SevenNet-l3i5 (machine-learned potential) gives rhombohedral In<sub>6</sub>AlAs<sub>6</sub>Sb (space group R3m) an E<sub>form</sub> of -0.2 eV/atom.
DFT-HSE06 predicts that orthorhombic Cs<sub>2</sub>PdS<sub>2</sub> (space group Cmc2<sub>1</sub>) (-3.6% isotropic strain within the (100) plane) has a volume of 29 Å³/atom.
LAK gives orthorhombic RuPd<sub>3</sub>Co<sub>2</sub>Si<sub>3</sub> (space group Amm2) (remark: doubtful: it includes the strain energy of another functional's geometry) an E<sub>form</sub> of -0.4 eV/atom.
DFT-r2SCAN predicts that tetragonal Ti<sub>3</sub>Fe<sub>2</sub>Pd (space group P4/mmm) has an E<sub>form</sub> of -0.3 eV/atom.
DFT-HSE06 predicts that SnPb12Si (space group R3m) has a theoretical VBM–CBM gap of 0.0 eV.
DFT-PBEsol predicts that orthorhombic Lu<sub>2</sub>RhCuGe<sub>4</sub> (space group Amm2) has a theoretical VBM–CBM gap of 0.0 eV.
PET-OMat-S (machine-learned potential) gives tetragonal CdBeZn<sub>2</sub>S<sub>4</sub> (space group I-42m) a c<sub>44</sub> of 45.18 GPa, a Poisson's ratio (Voigt–Reuss–Hill average) of 0.291, a longitudinal sound velocity v<sub>l</sub> (polycrystalline) of 5.360 km/s, an isotropic aggregate V<sub>S</sub> of 2.909 km/s and a Debye temperature from elastic constants of 357.2 K.
PET-OMAD-S (machine-learned potential) gives Ti4PbC3 (space group P63/mmc) a c<sub>44</sub> of 92.00 GPa, a Poisson's ratio (Voigt–Reuss–Hill average) of 0.232, a longitudinal sound velocity v<sub>l</sub> (polycrystalline) of 6.441 km/s, an isotropic aggregate V<sub>S</sub> of 3.804 km/s and a Debye temperature from elastic constants of 540.0 K.
DFT-r2SCAN predicts that monoclinic WCoRu<sub>3</sub> (space group Cm) has a density of states N(E) averaged over approximately E<sub>F</sub> ± 0.2 eV of 0.939 states/eV per atom.
DFT-PBEsol gives tetragonal MnFe<sub>4</sub>Pd<sub>4</sub>Ni (space group P4mm) a reflectance at 589 nm of 63.35 %, an extinction coefficient at 589 nm of 3.986, a n(193 nm) of 1.009 and an extinction coefficient at 193 nm of 1.853.
r2SCAN+D3(BJ) predicts that GeI3F (space group Pnma) (at 4.5 GPa) has an electron effective mass m* of 0.61 m_e.
MACE-MPA-0 (machine-learned potential) gives monoclinic AgAuIn<sub>3</sub> (space group P2/m) a Hill-averaged shear modulus G<sub>H</sub> of 6.73 GPa, an isotropic Young's modulus in the Voigt–Reuss–Hill (VRH) scheme of 19.23 GPa, a Poisson's ratio (Voigt–Reuss–Hill average) of 0.428, a longitudinal sound velocity v<sub>l</sub> (polycrystalline) of 2.436 km/s, an isotropic aggregate V<sub>S</sub> of 0.863 km/s and a Debye temperature from elastic constants of 101.4 K.
Experimentally, unstrained TiO2 (akaogiite, P21/c) has a density of 4.72 g/cm³. DFT-HSE06 gives baddeleyite-type TiO<sub>2</sub> (+2% [010] uniaxial strain) an a of 4.770 angstrom, a cell length b of 4.949 angstrom, a lattice parameter c of 4.993 angstrom, a theoretical density of 4.571 g cm⁻³, a nearest-neighbor distance averaged over all atoms of 1.911 angstrom and a minimum distance from O to its nearest neighbors of 1.874 angstrom.
mBEEF predicts that cubic Y<sub>2</sub>AuMg (space group Fm-3m) has a volume of 25 Å³/atom.
LDA (VWN) gives rhombohedral Nb<sub>2</sub>PtCo<sub>3</sub> (space group R-3m) a density of states N(E) averaged over approximately E<sub>F</sub> ± 0.2 eV of 1.507 states/eV per atom.
PET-OMat-S (machine-learned potential) predicts that tetragonal PbGa<sub>2</sub> (space group I4/mmm) has a c<sub>44</sub> of 10.46 GPa, a Poisson's ratio (Voigt–Reuss–Hill average) of 0.373, a longitudinal sound velocity v<sub>l</sub> (polycrystalline) of 2.433 km/s, an isotropic aggregate V<sub>S</sub> of 1.097 km/s and a Debye temperature from elastic constants of 128.3 K.